{"formula": "orthorhombic Pb4SSe2Te", "sg": "F222, orthorhombic", "case": "(110) in-plane biaxial strain of +1.5%", "xc": "PBEsol", "remark": "doubtful: it relaxed to a cell whose proportions differ from the given one's by over 8%", "strain energy [meV/atom]": 3.773, "mean in-plane stress (negative in compression) [GPa]": 1.376}
{"formula": "monoclinic Pd2Pt7AuAg", "sg": "Cm, monoclinic", "case": "(010) in-plane biaxial strain of +1%", "xc": "MACE-MPA-0 (machine-learned potential)", "strain energy [meV/atom]": 1.304, "mean in-plane stress (negative in compression) [GPa]": 1.269}
{"formula": "cubic SnTe", "case": "under uniaxial strain of -1.6% in the [001] direction", "xc": "PET-MAD-S 1.6 (machine-learned potential)", "strain energy [meV/atom]": 2.716, "uniaxial stress (tension positive) [GPa]": -1.726}
{"formula": "phi-AgIn2", "sg": "I4/mcm", "case": "+1% uniaxial strain along [110]", "xc": "MACE-MPA-0 (machine-learned potential)", "strain energy [meV/atom]": 0.212, "uniaxial stress (tension positive) [GPa]": 0.290}
{"formula": "monoclinic Sr2CdGeN", "sg": "P21/m, monoclinic", "case": "(001) in-plane biaxial strain of -3%, no out-of-plane cell relaxation", "xc": "HSE06", "remark": "doubtful", "strain energy [meV/atom]": 17.86}
{"formula": "rhombohedral BiOF", "sg": "R-3m, rhombohedral", "case": "sheared by +4.5% between the [1-100] and [0001] axes", "xc": "rVV10", "strain energy [meV/atom]": 3.649, "shear stress σ_s [GPa]": 1.636}
{"formula": "BaSrZrTiO6", "sg": "F-43m", "case": "+4.5% uniaxial strain along [001], other dimensions held", "xc": "r²SCAN", "strain energy [meV/atom]": 23.22, "uniaxial stress (tension positive) [GPa]": 11.66}
{"formula": "β-FeSi2", "case": "(100) in-plane biaxial strain of -1.5%", "xc": "PBEsol", "strain energy [meV/atom]": 8.489, "mean in-plane stress (negative in compression) [GPa]": -7.641}
{"formula": "orthorhombic Sr2CaMgCl8", "sg": "Cmmm, orthorhombic", "case": "(100) in-plane biaxial strain of -1%", "xc": "MACE-MPA-0 (machine-learned potential)", "strain energy [meV/atom]": 1.218, "mean in-plane stress (negative in compression) [GPa]": -0.666}
{"formula": "tetragonal MnFe4Al3", "sg": "P4/mmm, tetragonal", "case": "under uniaxial strain of +2% in the [001] direction", "xc": "PBEsol", "remark": "doubtful", "strain energy [meV/atom]": 2.951}
{"formula": "cubic Ti3AlN", "sg": "Pm-3m, cubic", "case": "(111) in-plane biaxial strain of -3%", "xc": "PBEsol", "strain energy [meV/atom]": 18.14, "mean in-plane stress (negative in compression) [GPa]": -7.610}
{"formula": "triclinic Cs4Tl4Te4SeS", "sg": "P-1, triclinic", "case": "(001) in-plane biaxial strain of -2.25%", "xc": "r²SCAN", "strain energy [meV/atom]": 3.152, "mean in-plane stress (negative in compression) [GPa]": -0.503}
{"formula": "cubic AsTe", "sg": "Fm-3m, cubic", "case": "sheared by +1.2% between the [001] and [110] axes", "xc": "r²SCAN", "remark": "doubtful: the k-mesh, or the interpolation on it, may be too coarse", "strain energy [meV/atom]": 0.050, "shear stress σ_s [GPa]": 0.085}
{"formula": "rhombohedral RbSmO2", "sg": "R-3m, rhombohedral", "case": "under uniaxial strain of -0.75% in the [0001] direction", "xc": "MACE-MPA-0 (machine-learned potential)", "strain energy [meV/atom]": 0.352, "uniaxial stress (tension positive) [GPa]": -0.801}
{"formula": "rhombohedral InGaZnO4", "sg": "R3m, rhombohedral", "case": "(11-20) in-plane biaxial strain of +3%, no out-of-plane cell relaxation", "xc": "PBEsol", "remark": "doubtful: two programs disagree under PBEsol", "strain energy [meV/atom]": 22.51}
{"formula": "Ca3Ag4In2", "sg": "C2/m", "case": "+2.4% uniaxial strain along [100], other dimensions held", "xc": "SevenNet-l3i5 (machine-learned potential)", "strain energy [meV/atom]": 2.730, "uniaxial stress (tension positive) [GPa]": 1.417}
{"formula": "Cd4HgZnTe6", "sg": "P3m1", "case": "+1% uniaxial strain along [0001]", "xc": "PET-OMat-S (machine-learned potential)", "strain energy [meV/atom]": 0.632, "uniaxial stress (tension positive) [GPa]": 0.565}
{"formula": "monoclinic Ag2Al2S3Te", "sg": "C2, monoclinic", "case": "+1.6% strain along [001], no Poisson relaxation", "xc": "PBEsol", "strain energy [meV/atom]": 1.459, "uniaxial stress (tension positive) [GPa]": 1.339}
{"formula": "monoclinic HfSi4C4Sn", "sg": "Cm, monoclinic", "case": "(001) in-plane biaxial strain of +1.5%", "xc": "PBEsol", "strain energy [meV/atom]": 4.998, "mean in-plane stress (negative in compression) [GPa]": 3.746}
{"formula": "Cr2GaC MAX phase", "sg": "P63/mmc", "case": "-3% biaxial strain in the (0001) plane", "xc": "PET-MAD-S 1.6 (machine-learned potential)", "strain energy [meV/atom]": 24.23, "mean in-plane stress (negative in compression) [GPa]": -12.23}
{"formula": "wurtz-kesterite Cu2ZnSiS4", "case": "(001) in-plane biaxial strain of -1.5%", "xc": "MACE-MPA-0 (machine-learned potential)", "strain energy [meV/atom]": 3.472, "mean in-plane stress (negative in compression) [GPa]": -2.006}
{"formula": "hexagonal Pt3In2", "sg": "P63/mmc, hexagonal", "case": "sheared by +5.4% between the [0001] and [11-20] axes", "xc": "SevenNet-l3i5 (machine-learned potential)", "strain energy [meV/atom]": 4.632, "shear stress σ_s [GPa]": 1.397}
{"formula": "tetragonal MgCdZn2S4", "sg": "I-42m, tetragonal", "case": "(001) in-plane biaxial strain of +1.5%", "xc": "PET-OMAD-S (machine-learned potential)", "strain energy [meV/atom]": 1.954, "mean in-plane stress (negative in compression) [GPa]": 0.975}
{"formula": "cubic Pt7Ni", "sg": "Fm-3m, cubic", "case": "-3% strain along [111], no Poisson relaxation", "xc": "MACE-MPA-0 (machine-learned potential)", "strain energy [meV/atom]": 16.80, "uniaxial stress (tension positive) [GPa]": -12.42}
{"formula": "tetragonal Ta2Ir5RuGe4", "sg": "I4/mmm, tetragonal", "case": "(001) in-plane biaxial strain of +2.4%, no out-of-plane cell relaxation", "xc": "r²SCAN", "remark": "doubtful", "strain energy [meV/atom]": 29.57}
{"formula": "monoclinic Mn2Fe3Co2", "sg": "Cm, monoclinic", "case": "sheared by +1.8% between the [010] and [001] axes", "xc": "r²SCAN", "remark": "doubtful", "strain energy [meV/atom]": 1.018, "shear stress σ_s [GPa]": 1.472}
{"formula": "orthorhombic BaLaCuS2Se", "sg": "Cmcm, orthorhombic", "case": "(100) in-plane biaxial strain of +3%, no out-of-plane cell relaxation", "xc": "PBEsol", "strain energy [meV/atom]": 12.27, "mean in-plane stress (negative in compression) [GPa]": 2.548}
{"formula": "cubic CoPt7", "sg": "Fm-3m, cubic", "case": "(001) in-plane biaxial strain of -1%", "xc": "MEAM (force field)", "strain energy [meV/atom]": 2.306, "mean in-plane stress (negative in compression) [GPa]": -2.581}
{"formula": "trigonal Hg2Be2SeTe3", "sg": "P3m1, trigonal", "case": "(10-10) in-plane biaxial strain of +2.4%, no out-of-plane cell relaxation", "xc": "PBEsol", "strain energy [meV/atom]": 11.32, "mean in-plane stress (negative in compression) [GPa]": 2.711}
{"formula": "chalcopyrite ZnSiAs2", "case": "(110) in-plane biaxial strain of -2.4%", "xc": "r²SCAN", "strain energy [meV/atom]": 13.54, "mean in-plane stress (negative in compression) [GPa]": -4.215}
{"formula": "tetragonal Ti4O5", "sg": "I4/m, tetragonal", "case": "(001) in-plane biaxial strain of +2%", "xc": "SevenNet-0 (machine-learned potential)", "strain energy [meV/atom]": 6.562, "mean in-plane stress (negative in compression) [GPa]": 4.918}
{"formula": "Ag3GeF7", "sg": "R3m", "case": "-1.5% uniaxial strain along [11-20]", "xc": "PBEsol", "strain energy [meV/atom]": 0.357, "uniaxial stress (tension positive) [GPa]": -0.622}